DFT results

1. methylated amorphous SiO2 with 2.8 Si-CH3/nm² and 1.4 OH/nm² (model of SiOCH), reaction O-H* + SiH3(NSi2H6) → O-SiH3* + disilazane, simulation cell cross-section 1.45 nm²: r2SCAN+rVV10 (remark: one patch of a glass that a learned potential made; the slab may have a lower form) Bader charge of the reacting O atom at the transition state -1.58 e, Bader charge of the reacting H atom at the transition state 0.56 e, Bader charge of the reacting Si atom at the transition state 2.89 e, Bader charge of the reacting N atom at the transition state -2.23 e